Calculated properties

Formula, Symmetry, System, Method, Remark, Electronic density of states near the Fermi level (within about 0.4 eV) [states/eV per atom]
Nb2W2S7Se, P1, "neutral Se-on-W antisite (next to 5 S and 1 Se), 24-atom cell", vdW-DF-cx, -, 0.370
Ba2CaMg3, P4/mmm, "La substituting for Ca, 1 in 4", rMS-RPBEl, -, 0.950
MgCu4Sn-type MgNi4Y, -, -, r²SCAN+rVV10, -, 0.789
Pd5SnTe2, Fmmm, -, r²SCAN+D3(BJ), -, 0.402
Ca2IrCuN, P4/mmm, "neutral Cu interstitial, 30-atom cell", DFT-r2SCAN, -, 0.345
Ti8FeCoRh2, I4/mmm, -, WC, -, 0.938
hafnium tritelluride, P2_1/m, "Ta_Hf center, substituted fraction x = 1/8", DFT-HSE06, -, 0.211
Al2Ni, I4/mmm, "Zn_Al center (10-fold site), substituted fraction x = 1/20", BEEF-vdW, -, 0.398
SrLaRu2Ge2, P4mm, "Hf substituting for La, 1 in 4", HSEsol, -, 0.500
AuPt12Sb3, P4/mmm, "neutral Sb_i center, simulation box of 32 atoms", DFT-PBEsol, doubtful: the cell's symmetry or starting geometry may have kept it from a lower structure, 0.651
Ag3Ba2Bi4Y, P-4m2, "neutral Bi_Ag center (4-fold site), simulation box of 30 atoms", TM, -, 0.345
Al4MoTi, I-4m2, "neutral V_Mo center, simulation box of 48 atoms", HISS, -, 0.362